First-principles data

rev-vdW-DF2 run on reaction 2 Ni(iPr-amd)2(g) + 5 Al(CH3)3(g) → Ni2Al3(s) + 2 Al(iPr-amd)(CH3)2(g) + 2 CH3CHCH2(g) + 2 CH3CCH(g) + 2 CH3CN(g) + 2 CH2NH(g) + 4 C2H2(g) + 23/2 H2(g) + CH4(g), iPr-amd: N,N'-diisopropylacetamidinate (remark: this method missed its lab check, putting depositions too far uphill) finished: electronic energy change of the reaction, ΔE = 15.17 eV, Δ_rG at 200 °C, p_i = 1 bar for every gas = 0.06 eV, Δ_rG at 300 °C, p_i = 1 bar for every gas = -2.50 eV, Δ_rG at 400 °C, p_i = 1 bar for every gas = -5.07 eV
rev-vdW-DF2 run on MoSi₂(s) formation via MoCl₄(g) + 10 SiH₂Cl₂(g) → MoSi₂(s) + 8 SiHCl₃(g) + 6 H₂(g) (remark: this method missed its lab check, putting depositions too far uphill) finished: electronic energy change of the reaction, ΔE = -4.79 eV, Δ_rG at 200 °C, p_i = 1 bar for every gas = -5.81 eV, Δ_rG at 300 °C, p_i = 1 bar for every gas = -5.97 eV, Δ_rG at 400 °C, p_i = 1 bar for every gas = -6.15 eV
r2SCAN+rVV10//rev-vdW-DF2 run on reaction Sc(Me-amd)3(g) + 13/2 SiCl4(g) → ScSi(s) + 11/2 SiCl2(g) + 3 C2H2(g) + 6 HCN(g) + 15 HCl(g), Me-amd: N,N'-dimethylacetamidinate (remark: this method missed its lab check, putting depositions too far uphill) finished: electronic energy change of the reaction, ΔE = 44.77 eV, Δ_rG at 200 °C, p_i = 1 bar for every gas = 25.93 eV, Δ_rG at 300 °C, p_i = 1 bar for every gas = 22.53 eV, Δ_rG at 400 °C, p_i = 1 bar for every gas = 19.14 eV
r2SCAN+rVV10//rev-vdW-DF2 run on overall reaction CoH(PF₃)₄(g) + 2SiCl₄(g) + (7/2)H₂(g) = CoSi₂(s) + 4PF₃(g) + 8HCl(g) (remark: this method missed its lab check, putting depositions too far uphill) finished: electronic energy change of the reaction, ΔE = 7.87 eV, Δ_rG at 200 °C, p_i = 1 bar for every gas = 3.38 eV, Δ_rG at 300 °C, p_i = 1 bar for every gas = 2.51 eV, Δ_rG at 400 °C, p_i = 1 bar for every gas = 1.64 eV
RPBE//rev-vdW-DF2 run on reaction Ru(acac)3(g) → Ru(s) + 9/2 C2H4(g) + 6 CO(g) + 3/2 H2(g), acac: acetylacetonate (remark: this method missed its lab check, putting depositions too far uphill) finished: electronic energy change of the reaction, ΔE = 7.26 eV, Δ_rG at 200 °C, p_i = 1 bar for every gas = -2.01 eV, Δ_rG at 300 °C, p_i = 1 bar for every gas = -3.71 eV, Δ_rG at 400 °C, p_i = 1 bar for every gas = -5.39 eV
r2SCAN+rVV10//rev-vdW-DF2 run on reaction MoO2(acac)2(g) + 3 Si2H6(g) → Mo(s) + 2 CH2CCHCCH(g) + 6 SiO(g) + 12 H2(g), acac: acetylacetonate (remark: this method missed its lab check, putting depositions too far uphill) finished: electronic energy change of the reaction, ΔE = 19.05 eV, Δ_rG at 200 °C, p_i = 1 bar for every gas = 7.15 eV, Δ_rG at 300 °C, p_i = 1 bar for every gas = 5.00 eV, Δ_rG at 400 °C, p_i = 1 bar for every gas = 2.84 eV
rev-vdW-DF2 run on reaction TiCpCl3(g) + 15 AlH(CH3)2(g) → Al3Ti(s) + AlCp(g) + 10 Al(CH3)3(g) + AlCl3(g) + 15/2 H2(g) (remark: this method missed its lab check, putting depositions too far uphill) finished: electronic energy change of the reaction, ΔE = -5.80 eV, Δ_rG at 200 °C, p_i = 1 bar for every gas = -6.14 eV, Δ_rG at 300 °C, p_i = 1 bar for every gas = -6.27 eV, Δ_rG at 400 °C, p_i = 1 bar for every gas = -6.38 eV
rev-vdW-DF2 run on reaction 1/2 [Cu(Me-amd)]2(g) → Cu(s) + CH3NCCH2(g) + HCN(g) + 3/2 H2(g), Me-amd: N,N'-dimethylacetamidinate (remark: this method missed its lab check, putting depositions too far uphill) finished: electronic energy change of the reaction, ΔE = 3.08 eV, Δ_rG at 200 °C, p_i = 1 bar for every gas = 0.41 eV, Δ_rG at 300 °C, p_i = 1 bar for every gas = -0.04 eV, Δ_rG at 400 °C, p_i = 1 bar for every gas = -0.50 eV